Within r2SCAN, GeSi2 (P-3m1, trigonal) (P = 1.5 GPa) (remark: without LO-TO splitting) is found to have a highest Γ-point phonon frequency of 505 cm^-1.
Within PBEsol, TlZnF3 (Pm-3m) is found to have a mean atomic volume of 13.9 Å³/atom.
Pd9Ag2Au (P-3m1, trigonal) was studied in r2SCAN, where its DOS within ~0.4 eV of E_F equals 0.998 states/eV per atom, its largest normal-mode wavenumber at the simulation cell's Brillouin-zone center equals 207.2 cm^-1 and its excess enthalpy over a mechanical mixture of Pm-3m Pd3Ag and Pm-3m Pd3Au equals -2.877 meV atom⁻¹.
Within PBEsol, orthorhombic tin(II) sulfide (Pnma, orthorhombic) (-1.2% (010) biaxial strain) (remark: doubtful: it relaxed to a cell whose proportions differ from the given one's by over 8%) is found to have a strain energy E_s of 1.679 meV atom⁻¹ and an average in-plane normal stress (+ tensile, − compressive) of -0.841 GPa.
VMoSi2C4 (P3m1) (on the lattice of WMoSi2C4) was studied in HSE06, where its DOS within ~0.2 eV of E_F equals 0.265 states/eV per atom.
ZrTaMo2Ge2 (P4mm, tetragonal) was studied in r2SCAN-L, where its ΔH_f equals -0.30 eV/atom.
Within PET-MAD-S 1.6 (machine-learned potential), RbSr2Ca3 (P4/mmm) is found to have a lowest optical phonon frequency at Γ (imaginary shown as negative) of 30.62 cm^-1.
AgAuAl2O4 (P-6m2) (+3% uniaxial strain along [0001]) was studied in PET-OMat-S (machine-learned potential), where its mean atomic volume equals 11.6 Å³/atom.
Within HSE06, Ga3AlP2Sb2 (P3m1, trigonal) (remark: without LO-TO splitting) is found to have a highest Γ-point phonon frequency of 434 cm^-1.
Within PET-OMat-S (machine-learned potential), Zr2WMo3N6 (P312, trigonal) is found to have an elastic modulus C44 of 218.0 GPa, a VRH Poisson's ratio of 0.249, a longitudinal sound velocity v_l (polycrystalline) of 7.473 km s⁻¹, an aggregate shear-wave velocity V_S of 4.317 km s⁻¹ and a θ_D^el of 645.6 K.
Pd5Ag3 (Cmmm, orthorhombic) (uniaxially strained by -0.8% along [010]) was studied in AM05, where its mean atomic volume equals 15.2 Å³/atom.
W3Ir (Pm-3n, cubic) was studied in HSE06, where its ΔH_f equals 0.01 eV/atom.
Within SevenNet-l3i5 (machine-learned potential), NiPtAs4 (P2_1/c, monoclinic) is found to have a bulk modulus B_0 of 127 GPa.
Within PET-MAD-S 1.6 (machine-learned potential), NbHfC (P3m1) is found to have a mean atomic volume of 15.0 Å³/atom.
Within PBEsol, AgBiOSe (P4/nmm) (+1.5% biaxial strain in the (110) plane) is found to have a lowest optical phonon frequency at Γ (imaginary shown as negative) of 31.33 cm^-1.
GaNbO4 (gallium niobate) (F-43m, cubic) (uniaxially strained by +0.75% along [110]) was studied in PBEsol, where its calculated minimum vertical band gap equals 5.109 eV.
KB2SbO6 (R-3, rhombohedral) was studied in LDA, where its calculated minimum vertical band gap equals 4.113 eV.
Within LDA, WTeSe4 (P2/m, monoclinic) is found to have a mean atomic volume of 23.5 Å³/atom.
Within HSE06+D3, Ca2SCl2 (P-3m1, trigonal) is found to have a lattice constant a of 4.066 angstrom, a c lattice constant of 9.131 angstrom, a mass density of 2.326 g/cm^3 and an average distance from each atom to its closest neighbor of 2.758 angstrom.
Within r2SCAN, Rb2KTlCl4 (P2/m, monoclinic) (remark: without LO-TO splitting) is found to have a highest Γ-point phonon frequency of 153 cm^-1.
Mn2NiPt9 (P-3m1, trigonal) ((0001) in-plane biaxial strain of +2.4%, no out-of-plane cell relaxation) was studied in HSE06, where its calculated VBM–CBM gap equals 0.00 eV.
Within PET-MAD-S 1.6 (machine-learned potential), BeZn2S2Se (P3m1, trigonal) (remark: without LO-TO splitting) is found to have a highest Γ-point phonon frequency of 604 cm^-1.
YCoSn2 (Cmcm, orthorhombic) was studied in r2SCAN, where its DOS within ~0.2 eV of E_F equals 0.457 states/eV per atom.
Within AM05, Li2O (lithia) (Fm-3m, cubic) (+0.8% (110) biaxial strain) is found to have a strain energy E_s of 0.509 meV atom⁻¹ and an average in-plane normal stress (+ tensile, − compressive) of 1.457 GPa.
ZrV5Ga2N2 (Amm2) was studied in PET-MAD-S 1.6 (machine-learned potential) (remark: without LO-TO splitting), where its highest Γ-point phonon frequency equals 588 cm^-1.
Within HSE06, In2Ga3NAs4 (R3m, rhombohedral) (+1% (0001) biaxial strain) is found to have a mean atomic volume of 22.7 Å³/atom.
Within LDA, Si3C2Sn (Cm, monoclinic) is found to have a DOS within ~0.4 eV of E_F of 0.112 states/eV per atom.
Ca2Co3Au (R-3m, rhombohedral) (-2% (10-10) biaxial strain) was studied in r2SCAN, where its magnetic moment per atom equals 0.65 μB/atom.
Within vdW-DF, CrMo2Pd6Zn3 (Cmmm) (remark: not the ground state) is found to have a magnetic moment per atom of 0.29 μB/atom.
Within r2SCAN+rVV10, Pb2SnCl6 (R-3m) (on the lattice of Pb2SnBr6) is found to have an average distance from each atom to its closest neighbor of 2.905 angstrom and a Cl-site bond length averaged over the 3 nearest neighbours of 2.905 angstrom.
Within HSE06, Ga2GeTe (I-42d, tetragonal) is found to have a ΔH_f of -0.25 eV/atom.
Within rVV10, Ge2MnSe4 (R-3m, rhombohedral) (P = 1 GPa) (remark: doubtful: two programs disagree under rVV10) is found to have a DOS within ~0.2 eV of E_F of 0.464 states/eV per atom and a spin polarization near E_F of -18.09 %.